First-principles data

Task: estimate the harmonic transition-state theory on r²SCAN+rVV10//rev-vdW-DF2 result for the reaction Pt(CH3)2(CO)2* → Pt(CH3)(CO)2* + CH3* on Si-terminated PtSi(011) (axes b < a < c) precovered with 15.8 Si per nm² (in-plane cell area 1.58 nm²) (remark: the same calculation in rev-vdW-DF2 missed its lab check on clean surfaces' barriers; the barrier may be too high, as the path starts above the reactants' lowest state; the surface itself rearranges; the search may have missed a lower arrangement of the layer; may be too fast, as any rise to the separated fragments isn't counted).
Answer: log10 of the reaction probability per collision from the gas (300 °C) -1.6

Q: What does PBEsol on HSE06 geometries give for the C_{O}-Zn_{Al} complex in corundum (Al2O3) (charge +2, spin 1/2, about C1 symmetry, nucleus: Zn with 3 O at 1.85 to 2.13 Å and 1 C at 2.11 Å, part of the defect, 2.11 Å from the atom with the most spin)?
A: The quadrupole coupling eQVzz/h of ⁶⁷Zn is -28.1 MHz and the net spin on the atom (in its Voronoi cell) is 0.052 electrons.

Task: estimate the PBE0-D3(BJ)//ωB97X-D3(BJ) result for the gas-phase ion-pair formation e⁻ + HfF2(NMe2) → HfF2⁻ + NMe2⁺ (rearranged) + e⁻ (remark: not checked against measurements).
Answer: thermochemical threshold energy at 0 K 9.00 eV

Q: What does LAK ΔSCF on r²SCAN geometries give for an O atom (neighbours Ga at 1.85 Å (which has 4 O), Ga at 2.01 Å (5 O), In at 2.04 Å (6 O)) in amorphous phase of In-Ga-Zn-O with 1:4:1 cation stoichiometry (quenched structure 7, no defects) (remark: not checked against measurements; a learned potential made the glass)?
A: The core-level O 1s binding-energy shift (relative to its element's mean in the defect-free film) is -0.34 eV.